## YRuRh₂B [P4/mmm]
r2SCAN results
plasma frequency: 4.24 eV
rms Fermi velocity: 4.37 ×10⁵ m/s
resistivity times mean free path: 12.7 ×10⁻¹⁶ Ω m²
lowest plasma frequency: 3.91 eV
highest plasma frequency: 4.84 eV
resistivity times mean free path along best axis: 10.0 ×10⁻¹⁶ Ω m²

## LaIrPF [P4/nmm]
r2SCAN results
plasma frequency: 0.77 eV
rms Fermi velocity: 2.27 ×10⁵ m/s
resistivity times mean free path: 203 ×10⁻¹⁶ Ω m²
lowest plasma frequency: 0.60 eV
highest plasma frequency: 0.85 eV
resistivity times mean free path along best axis: 169 ×10⁻¹⁶ Ω m²

## Ti₂Si₂AsSe [P4mm]
r2SCAN results
plasma frequency: 3.61 eV
rms Fermi velocity: 4.81 ×10⁵ m/s
resistivity times mean free path: 20.2 ×10⁻¹⁶ Ω m²
lowest plasma frequency: 1.90 eV
highest plasma frequency: 4.21 eV
resistivity times mean free path along best axis: 15.3 ×10⁻¹⁶ Ω m²

## YTaPd₆ [P4/mmm]
r2SCAN results
plasma frequency: 2.17 eV
rms Fermi velocity: 2.93 ×10⁵ m/s
resistivity times mean free path: 41.6 ×10⁻¹⁶ Ω m²
lowest plasma frequency: 1.97 eV
highest plasma frequency: 2.26 eV
resistivity times mean free path along best axis: 35.1 ×10⁻¹⁶ Ω m²

## TiV₃Ge₂C₂ [P3m1]
r2SCAN results
plasma frequency: 3.70 eV
rms Fermi velocity: 3.76 ×10⁵ m/s
resistivity times mean free path: 15.1 ×10⁻¹⁶ Ω m²
lowest plasma frequency: 2.59 eV
highest plasma frequency: 4.14 eV
resistivity times mean free path along best axis: 12.0 ×10⁻¹⁶ Ω m²

## BiScSe₂ [R3̄m]
r2SCAN+rVV10 results
plasma frequency: 4.09 eV
rms Fermi velocity: 10.7 ×10⁵ m/s
resistivity times mean free path: 31.6 ×10⁻¹⁶ Ω m²
lowest plasma frequency: 0.72 eV
highest plasma frequency: 4.98 eV
resistivity times mean free path along best axis: 21.3 ×10⁻¹⁶ Ω m²

## ZrNbAl₆ [P4/mmm]
r2SCAN results
plasma frequency: 2.92 eV
rms Fermi velocity: 4.98 ×10⁵ m/s
resistivity times mean free path: 30.6 ×10⁻¹⁶ Ω m²
lowest plasma frequency: 2.52 eV
highest plasma frequency: 3.10 eV
resistivity times mean free path along best axis: 27.6 ×10⁻¹⁶ Ω m²

## RhGe2 [C2/m]
r2SCAN results
plasma frequency: 3.76 eV
rms Fermi velocity: 5.72 ×10⁵ m/s
resistivity times mean free path: 20.8 ×10⁻¹⁶ Ω m²
lowest plasma frequency: 2.73 eV
highest plasma frequency: 5.14 eV
resistivity times mean free path along best axis: 11.7 ×10⁻¹⁶ Ω m²

## CuAgIn₂ [Imm2]
r2SCAN results
plasma frequency: 7.16 eV
rms Fermi velocity: 11.7 ×10⁵ m/s
resistivity times mean free path: 11.7 ×10⁻¹⁶ Ω m²
lowest plasma frequency: 6.95 eV
highest plasma frequency: 7.38 eV
resistivity times mean free path along best axis: 11.0 ×10⁻¹⁶ Ω m²

## GeTeSe [P2₁/m]
r2SCAN+rVV10 results
plasma frequency: 0.50 eV
rms Fermi velocity: 3.33 ×10⁵ m/s
resistivity times mean free path: 746 ×10⁻¹⁶ Ω m²
lowest plasma frequency: 0.21 eV
highest plasma frequency: 0.70 eV
resistivity times mean free path along best axis: 410 ×10⁻¹⁶ Ω m²

## BaNi2Ge2 [Pnma]
r2SCAN results
plasma frequency: 2.38 eV
rms Fermi velocity: 3.56 ×10⁵ m/s
resistivity times mean free path: 35.8 ×10⁻¹⁶ Ω m²
lowest plasma frequency: 1.96 eV
highest plasma frequency: 3.01 eV
resistivity times mean free path along best axis: 27.2 ×10⁻¹⁶ Ω m²

## Y₂Zn₃ [Immm]
r2SCAN results
plasma frequency: 4.10 eV
rms Fermi velocity: 4.20 ×10⁵ m/s
resistivity times mean free path: 13.3 ×10⁻¹⁶ Ω m²
lowest plasma frequency: 2.94 eV
highest plasma frequency: 5.15 eV
resistivity times mean free path along best axis: 8.24 ×10⁻¹⁶ Ω m²

## BiMgTeO₆ [P3̄1c]
r2SCAN results
plasma frequency: 2.49 eV
rms Fermi velocity: 3.41 ×10⁵ m/s
resistivity times mean free path: 28.8 ×10⁻¹⁶ Ω m²
lowest plasma frequency: 2.28 eV
highest plasma frequency: 2.86 eV
resistivity times mean free path along best axis: 23.1 ×10⁻¹⁶ Ω m²

## MgInSi [P2₁/m]
r2SCAN results
plasma frequency: 4.92 eV
rms Fermi velocity: 8.77 ×10⁵ m/s
resistivity times mean free path: 19.8 ×10⁻¹⁶ Ω m²
lowest plasma frequency: 2.44 eV
highest plasma frequency: 5.89 eV
resistivity times mean free path along best axis: 13.9 ×10⁻¹⁶ Ω m²

## Y₂Zr₃Ni₂ [C2/m]
r2SCAN results
plasma frequency: 2.86 eV
rms Fermi velocity: 2.49 ×10⁵ m/s
resistivity times mean free path: 16.0 ×10⁻¹⁶ Ω m²
lowest plasma frequency: 2.15 eV
highest plasma frequency: 3.18 eV
resistivity times mean free path along best axis: 13.0 ×10⁻¹⁶ Ω m²

## Ba₂BiZnO₆ [Fm3̄m]
r2SCAN results
plasma frequency: 2.33 eV
rms Fermi velocity: 2.34 ×10⁵ m/s
resistivity times mean free path: 23.4 ×10⁻¹⁶ Ω m²
spin polarisation of current: -94 %